Compound	Symmetry	System	Functional	Result
CuSc₂O	R3m	biaxially strained by +3% in the (0001) plane, cell otherwise fixed	DFT-PBEsol	density of states within about 0.2 eV of the Fermi level 0.793 states/eV per atom; mean Fermi velocity 2.266 10⁵ m/s; energy relative to the unstrained cell 19.81 meV/atom; mean in-plane stress, positive in tension 6.964 GPa
rock-salt baria	-	-	DFT-HSE06	volume 21.2 Å³/atom
Zr₃PtCu₂Al₃	P-62m	-	DFT-HSE06	volume 17.0 Å³/atom
La4SnSeS2	I-4m2	-	DFT-HSE06	longitudinal speed of sound in a polycrystal 4.512 km/s; transverse speed of sound in a polycrystal 2.568 km/s; elastic Debye temperature 277.9 K